When Ca on Hf's site next to W on Hf's site in monoclinic HfO2 [P21/c] (charge +1, spin 1/2, about C1 symmetry, nucleus: Hf with 7 O at 2.04 to 2.20 Å, 2.09 Å from the atom with the most spin) is calculated with PBEsol on HSE06 geometries (remark: this charge is never the stable one; the isotropic part lacks core polarization), the isotropic hyperfine coupling constant of ¹⁷⁷Hf is -16.5 MHz and the axial part (A∥ − A_iso)/2 of the ¹⁷⁷Hf hyperfine tensor is -0.45 MHz.